- zinc-blende-type GaN alloyed with Yb at a cation fraction of 4.17%, stress-free, one quasi-random Ga46Yb2N48 cell: HSE06 on r2SCAN+rVV10 geometries (remark: this method missed its lab check; 4f levels left out) calculated band gap (counting any defect levels) 3.1 eV
- zinc blende GaN co-doped with 12.5% Sr and 12.5% Ti on the cation sites, stress-free, one quasi-random Ga36Sr6Ti6N48 cell: PBEsol (remark: the same calculation in HSE06 missed its lab check) calculated band gap (counting any defect levels) 1.1 eV